Computed values

formula, space group, theory, result
Sr2RhAg3Sn4, No. 115, DFT-r2SCAN, unscreened free-carrier plasma energy ħω_p 4.92 eV; minimum unscreened ħω_p over polarizations 2.10 eV; position of the lowest plasmon resonance 11.61 eV; plasmonic figure of merit −ε′/ε″ at 633 nm 0.98; total solar absorptance of an opaque surface 35 %; visible light transmission (VLT) through a 10 nm film 49 %
VW4Mo3, No. 71, DFT-r2SCAN, unscreened free-carrier plasma energy ħω_p 6.97 eV; minimum unscreened ħω_p over polarizations 6.67 eV; position of the lowest plasmon resonance 10.85 eV; plasmonic figure of merit −ε′/ε″ at 633 nm 0.05; total solar absorptance of an opaque surface 36 %; visible light transmission (VLT) through a 10 nm film 17 %
RuPdIn2, No. 123, DFT-r2SCAN, unscreened free-carrier plasma energy ħω_p 4.97 eV; minimum unscreened ħω_p over polarizations 4.16 eV; position of the lowest plasmon resonance 13.61 eV; total solar absorptance of an opaque surface 47 %; visible light transmission (VLT) through a 10 nm film 35 %; width of the energy range where the principal components of Re ε differ in sign 0.00 eV
SrAu5Ga, No. 119, DFT-r2SCAN, unscreened free-carrier plasma energy ħω_p 4.63 eV; minimum unscreened ħω_p over polarizations 4.49 eV; plasmonic figure of merit −ε′/ε″ at 633 nm 0.37; total solar absorptance of an opaque surface 33 %; visible light transmission (VLT) through a 10 nm film 26 %; width of the energy range where the principal components of Re ε differ in sign 0.00 eV
Zn2In2Sn, No. 127, DFT-r2SCAN, unscreened free-carrier plasma energy ħω_p 8.35 eV; minimum unscreened ħω_p over polarizations 7.93 eV; position of the lowest plasmon resonance 11.83 eV; plasmonic figure of merit −ε′/ε″ at 633 nm 2.2; total solar absorptance of an opaque surface 11 %; visible light transmission (VLT) through a 10 nm film 13 %
HfNb5Mo6, Immm, DFT-r2SCAN, unscreened free-carrier plasma energy ħω_p 7.33 eV; minimum unscreened ħω_p over polarizations 6.89 eV; position of the lowest plasmon resonance 10.95 eV; plasmonic figure of merit −ε′/ε″ at 633 nm 0.16; total solar absorptance of an opaque surface 32 %; visible light transmission (VLT) through a 10 nm film 21 %
PdCu3Au4, P4/mmm, DFT-r2SCAN, unscreened free-carrier plasma energy ħω_p 7.28 eV; minimum unscreened ħω_p over polarizations 7.20 eV; plasmonic figure of merit −ε′/ε″ at 633 nm 0.99; total solar absorptance of an opaque surface 26 %; visible light transmission (VLT) through a 10 nm film 36 %; width of the energy range where the principal components of Re ε differ in sign 0.00 eV
VWMo, No. 8, DFT-r2SCAN, unscreened free-carrier plasma energy ħω_p 6.54 eV; minimum unscreened ħω_p over polarizations 6.33 eV; position of the lowest plasmon resonance 11.16 eV; plasmonic figure of merit −ε′/ε″ at 633 nm 0.02; total solar absorptance of an opaque surface 35 %; visible light transmission (VLT) through a 10 nm film 17 %
Ca2InGa, P4/mmm, DFT-r2SCAN, unscreened free-carrier plasma energy ħω_p 6.51 eV; position of the lowest plasmon resonance 10.93 eV; plasmonic figure of merit −ε′/ε″ at 633 nm 1.2; total solar absorptance of an opaque surface 31 %; visible light transmission (VLT) through a 10 nm film 42 %; width of the energy range where the principal components of Re ε differ in sign 0.00 eV
SrNiIrZn, No. 160, DFT-r2SCAN, unscreened free-carrier plasma energy ħω_p 3.61 eV; minimum unscreened ħω_p over polarizations 2.23 eV; position of the lowest plasmon resonance 6.44 eV; plasmonic figure of merit −ε′/ε″ at 633 nm 0.00; total solar absorptance of an opaque surface 48 %; visible light transmission (VLT) through a 10 nm film 36 %
La4BiPS2, No. 10, r²SCAN+rVV10, unscreened free-carrier plasma energy ħω_p 3.23 eV; minimum unscreened ħω_p over polarizations 2.98 eV; position of the lowest plasmon resonance 1.37 eV; extent of the optically clear region above the plasmon energy 0.00 eV; total solar absorptance of an opaque surface 64 %; visible light transmission (VLT) through a 10 nm film 55 %
Ta2Au, No. 139, DFT-r2SCAN, unscreened free-carrier plasma energy ħω_p 6.09 eV; minimum unscreened ħω_p over polarizations 5.25 eV; position of the lowest plasmon resonance 15.85 eV; plasmonic figure of merit −ε′/ε″ at 633 nm 0.06; total solar absorptance of an opaque surface 39 %; visible light transmission (VLT) through a 10 nm film 20 %
La3Ir3Si, No. 12, DFT-r2SCAN, unscreened free-carrier plasma energy ħω_p 2.24 eV; minimum unscreened ħω_p over polarizations 1.71 eV; position of the lowest plasmon resonance 13.30 eV; total solar absorptance of an opaque surface 44 %; visible light transmission (VLT) through a 10 nm film 21 %; width of the energy range where the principal components of Re ε differ in sign 0.00 eV
HfNiRhZn, No. 216, DFT-r2SCAN, unscreened free-carrier plasma energy ħω_p 5.28 eV; position of the lowest plasmon resonance 14.74 eV; total solar absorptance of an opaque surface 44 %; visible light transmission (VLT) through a 10 nm film 34 %; absorptive part ε2 of the interband dielectric function averaged from 800 to 2500 nm 24
La3Cu9In2, Immm, DFT-r2SCAN, unscreened free-carrier plasma energy ħω_p 3.44 eV; minimum unscreened ħω_p over polarizations 3.20 eV; position of the lowest plasmon resonance 12.33 eV; plasmonic figure of merit −ε′/ε″ at 633 nm 0.48; total solar absorptance of an opaque surface 36 %; visible light transmission (VLT) through a 10 nm film 28 %
CaAuInAl, C2/m, DFT-r2SCAN, unscreened free-carrier plasma energy ħω_p 4.51 eV; minimum unscreened ħω_p over polarizations 4.02 eV; position of the lowest plasmon resonance 12.13 eV; total solar absorptance of an opaque surface 41 %; visible light transmission (VLT) through a 10 nm film 20 %; width of the energy range where the principal components of Re ε differ in sign 0.00 eV
Sc4Rh3Ga, No. 123, DFT-r2SCAN, unscreened free-carrier plasma energy ħω_p 3.95 eV; minimum unscreened ħω_p over polarizations 3.81 eV; position of the lowest plasmon resonance 12.39 eV; plasmonic figure of merit −ε′/ε″ at 633 nm 0.23; total solar absorptance of an opaque surface 43 %; visible light transmission (VLT) through a 10 nm film 37 %
Cu3Au12In, No. 123, DFT-r2SCAN, unscreened free-carrier plasma energy ħω_p 7.03 eV; minimum unscreened ħω_p over polarizations 6.77 eV; plasmonic figure of merit −ε′/ε″ at 633 nm 2.4; total solar absorptance of an opaque surface 22 %; visible light transmission (VLT) through a 10 nm film 51 %; width of the energy range where the principal components of Re ε differ in sign 0.00 eV
CaAu2Bi, Amm2, DFT-r2SCAN, unscreened free-carrier plasma energy ħω_p 5.47 eV; minimum unscreened ħω_p over polarizations 4.89 eV; position of the lowest plasmon resonance 11.16 eV; plasmonic figure of merit −ε′/ε″ at 633 nm 0.34; total solar absorptance of an opaque surface 32 %; visible light transmission (VLT) through a 10 nm film 23 %
La2RhIr4B4, No. 69, DFT-r2SCAN, unscreened free-carrier plasma energy ħω_p 2.74 eV; minimum unscreened ħω_p over polarizations 1.95 eV; total solar absorptance of an opaque surface 49 %; visible light transmission (VLT) through a 10 nm film 25 %; width of the energy range where the principal components of Re ε differ in sign 0.00 eV; absorptive part ε2 of the interband dielectric function averaged from 800 to 2500 nm 23
Sc2Co3Al, No. 194, DFT-r2SCAN, unscreened free-carrier plasma energy ħω_p 2.91 eV; minimum unscreened ħω_p over polarizations 2.49 eV; position of the lowest plasmon resonance 14.83 eV; plasmonic figure of merit −ε′/ε″ at 633 nm 0.15; total solar absorptance of an opaque surface 38 %; visible light transmission (VLT) through a 10 nm film 21 %
La2Cu4InGe3, No. 115, DFT-r2SCAN, unscreened free-carrier plasma energy ħω_p 4.60 eV; minimum unscreened ħω_p over polarizations 3.56 eV; position of the lowest plasmon resonance 13.82 eV; total solar absorptance of an opaque surface 44 %; visible light transmission (VLT) through a 10 nm film 26 %; width of the energy range where the principal components of Re ε differ in sign 0.00 eV
YSc2P3, No. 164, DFT-r2SCAN, unscreened free-carrier plasma energy ħω_p 2.42 eV; position of the lowest plasmon resonance 0.60 eV; extent of the optically clear region above the plasmon energy 0.27 eV; total solar absorptance of an opaque surface 60 %; visible light transmission (VLT) through a 10 nm film 35 %; width of the energy range where the principal components of Re ε differ in sign 0.00 eV
Sc4Ni2PdAu, No. 166, DFT-r2SCAN, unscreened free-carrier plasma energy ħω_p 5.38 eV; position of the lowest plasmon resonance 12.33 eV; plasmonic figure of merit −ε′/ε″ at 633 nm 0.20; total solar absorptance of an opaque surface 40 %; visible light transmission (VLT) through a 10 nm film 47 %; width of the energy range where the principal components of Re ε differ in sign 0.00 eV